YAl<sub>3</sub>N<sub>4</sub> (#8), zinc atom occupying an aluminum lattice site, an ordered alloy, on the 2a site with 4 N neighbours at a mean 1.96 Å, in the growth that favours it most, with chemical potentials relative to the elements of 0 eV for Zn and -2.23 eV for Al | r2SCAN with HSE06 band edges (remark: the host itself is unstable; the chemical potentials are unsure; not checked against measurements) | formation energy with Fermi level at valence band top (charge +3) 0.50 eV | formation energy with Fermi level at valence band top (charge +2) 1.08 eV | formation energy with Fermi level at valence band top (charge 0) 1.50 eV | formation energy with Fermi level at valence band top (charge -1) 2.47 eV | formation energy with Fermi level in mid gap 0.62 eV
Si<sub>4</sub>O<sub>5</sub>N<sub>2</sub> on Si(001), Si dangling bond (backed by three Si, a model of the Pb1 centre) near the interface, 1.0 Å into the Si from interface 2, total charge +1, reaction: Si-H → bare Si + H in a nearby bond | HSE (remark: one path at one site in one model; this method missed its lab check) | energy of the transition state relative to the neutral passivated site alone and a hole at the valence edge of Si 2.05 eV
aluminum self-interstitial diffusion along a symmetrical Σ5 (210)/[001] tilt boundary in CsCl-structured NiAl | r²SCAN (remark: not checked against measurements; a path might leave an antisite behind; may depend on the cell's width) | migration barrier (along [1-20]) 1.78 eV
gaseous AlMe2(OSiH3), name: dimethyl(siloxo)aluminium | ωB97M-V//ωB97X-D3(BJ) | change in the cation's energy on relaxing from the neutral's geometry -0.69 eV
Si(001)-(2×1) surface covered with adsorbed hydrogen, band of the bend of SiH bonded to Ge and two Si (2 modes per cell) at the reacting site after the step H* + H* → H2(g) (with one atom from each of two neighbouring top atoms that aren't dimerised (SiH-H and GeH-H); each site atom also has an outer H), 2.4 nm² cell | r2SCAN+rVV10 (remark: the product may have lower forms) | harmonic wavenumber of the band's lowest mode 611 cm-1 | harmonic wavenumber of the band's highest mode 625 cm-1
interstitial H at the Σ5 (310)[001] symmetric tilt grain boundary in CsCl-type IrAl, one solute atom per 0.85 nm² | RPBE (remark: not checked against measurements) | segregation energy from an interstitial site in bulk IrAl (negative if bound) (most stable site) -1.42 eV
amorphous InGaZnO_x (In/Ga/Zn molar ratio 2/1/2), O atom (bonded to 3 In and 1 Zn; 3.00 Å from the defect) at an O vacancy (charge +2; the missing O was bonded to 2 In, 1 Ga and 1 Zn; nearest metals Zn at 2.0 Å, Ga at 2.4 Å, In at 2.4 Å, In at 2.4 Å and Zn at 3.2 Å) | HSE06 on r2SCAN geometries (remark: such values missed their lab check; a learned potential made the glass; includes a lasting rearrangement of the glass) | quadrupole coupling C_Q of ¹⁷O 2.98 MHz
bare Ge(100), with buckled dimers (p(2×2)), etch step CH3F(g) → CH3 (on 1 Ge) + F (on 1 Ge) (CH3F breaking its C-F bond), 1.28 nm² cell | r2SCAN+rVV10 (remark: not checked against measurements) | adsorption energy before reaction (negative if bound) -0.42 eV | reaction energy (from the separated reactants to the product) -2.31 eV
B<sub>4</sub>C (#8), interstitial aluminum | HSE (remark: a lower state may be missing; the host's gap may be too narrow; this method missed its lab check) | transition level above valence band (+3/+1) 1.64 eV | transition level below conduction band (+3/+1) 2.15 eV | transition level above valence band (+1/-1) 2.55 eV | transition level below conduction band (+1/-1) 1.25 eV | transition level above valence band (-1/-2) 3.32 eV | transition level below conduction band (-1/-2) 0.48 eV
AlP (#216), Shockley partial of 90° character, Burgers vector 1/6⟨112⟩, line along ⟨110⟩, glide plane (111), core structure: glide set, with the single-period reconstruction, dipole array with cores 19 Å apart | r²SCAN (remark: not checked against measurements) | prelogarithmic elastic factor 0.174 eV/Å | excess volume per unit length (mean of the Al and P cores) -0.5 Å³/Å
underdense amorphous InGaZnO<sub>4</sub> of density 5.24 g/cm³, Zn atom (bonded to 4 O; 3.61 Å from the defect) at an O vacancy holding two H (charge +2; as one H on metal and a hydroxyl; the missing O was bonded to 2 Ga and 1 Zn; nearest metals Ga at 1.8 Å, Zn at 2.0 Å, Ga at 2.7 Å, Zn at 3.1 Å and Zn at 3.6 Å) | r²SCAN (remark: such values missed their lab check; a learned potential made the glass) | quadrupole coupling C_Q of ⁶⁷Zn 16.4 MHz | field-gradient asymmetry η 0.75
TaN (#225), random distribution of C on the N sublattice, 5.8 per 100 lattice sites, or 12% of the N sites | r2SCAN on PBEsol geometries (remark: the perfect host distorts too) | density of states at the Fermi level 0.31 states/(eV atom)
hydroxylated m-HfO<sub>2</sub>(-111) with 2.3 terminal and 2.3 bridging OH groups per nm², reaction O-H* + TaCl5 → O-TaCl4* + HCl (first ligand exchange), 1.31 nm² cell | transition-state theory on ωB97M-V//r2SCAN+rVV10 (remark: r2SCAN+rVV10 missed its lab check on barriers; other bonds change too; the products lie above the transition state; the saddle may be that of another motion) | log10 of the rate constant of crossing the barrier in s⁻¹ (from the adsorbed state, 100 °C) -1.3 | log10 of the rate constant of crossing the barrier in s⁻¹ (from the adsorbed state, 200 °C) 1.8 | log10 of the rate constant of crossing the barrier in s⁻¹ (from the adsorbed state, 300 °C) 3.8 | log10 of the rate constant of crossing the barrier in s⁻¹ (from the adsorbed state, 400 °C) 5.3
rutile TiO<sub>2</sub> with 1 Ti replaced by Mg and 1 oxygen vacancy in a supercell of 8 formula units, lowest arrangement found, (110) film clamped to the lattice of SnO2, space group P1, the ideal rutile cell's axes a ≤ b | PBEsol on r2SCAN+rVV10 geometries (remark: this method missed its lab check; for one orientation of the dopants) | optical permittivity along a 5.65 | optical permittivity along b 5.65 | optical permittivity along c 5.92
wurtzite-structure Al<sub>0.67</sub>Sc<sub>0.33</sub>N containing 8.33 at.% magnesium and 8.33 at.% silicon relative to total cations, stress-free, one quasi-random Al24Sc16Si4Mg4N48 cell | GGA-PBEsol (remark: the same calculation in r2SCAN+rVV10 missed its lab check) | electromechanical coupling kt² 27.3 %
a-TiO<sub>2</sub> with an OH site density of 4.1 sites/nm², reaction O-H* + Ru(tmm)(CO)3 → O-Ru(CO)3(tmm·H)* (Ru(tmm)(CO)3 = tricarbonyl(trimethylenemethane)ruthenium) at a full inhibitor layer of pyridine (bound by pyridine + H* → C5H6N*; 1.4 per nm²), less one molecule per cell,, 1.46 nm² cell | optB88-vdW//r2SCAN+rVV10 (remark: not checked against measurements; one patch of a glass that a learned potential made) | transition-state energy (relative to the separated reactants) 0.02 eV | activation barrier (from the adsorbed state) 0.84 eV | shift of the transition-state energy by the inhibitor (inhibited less uninhibited surface, each at its best site) -0.07 eV | reaction energy (from the separated reactants to the adsorbed products) -1.13 eV